Computed values

crystal & space group & system & method & theoretical band gap [eV] \\
\hline
Al$_{2}$HgSe$_{2}$Te$_{2}$ & C2, #5 & - & r2SCANh & 2.00 \\
intermetallic LaNiCu$_{2}$ & P-1, #2 & (001) slab, 6.0 Å film & hybrid DFT (HSE06) & 0.00 \\
CsMgTlCl6 & P312 & - & r2SCAN+SOC & 2.98 \\
intermetallic NbMo & Pm-3m, #221 & - & DFT-PBEsol & 0.00 \\
TiNb3 & Fm-3m & - & hybrid DFT (HSE06) & 0.00 \\
intermetallic CaNb$_{2}$Pt$_{2}$ & Fmmm, #69 & - & DFT-PBEsol & 0.00 \\
La2Pt3NiIn2 & P3m1 & (11-20) surface, 11.4 Å film & r2SCAN+rVV10 & 0.00 \\
delta-TiCu & P4/mmm & - & PBEsol+DMFT & 0.00 \\
MoNbS$_{3}$Se & Pm, #6 & - & HSE03 & 0.00 \\
La$_{5}$As$_{4}$Bi & I4/mmm, #139 & (110) slab, 12.4 Å film & hybrid DFT (HSE06) & 0.00 \\
molybdenum ruthenium germanide (MoRuGe) & - & (11-20) thin film, about 8 Å thick (on the ordered crystal's own axes), with Co for the outermost Ru & HSEsol & 0.00 \\
Rb2ZrBr6 & Fm-3m & (111) surface, 12.3 Å film & GW (G0W0 from r2SCAN) & 5.75 \\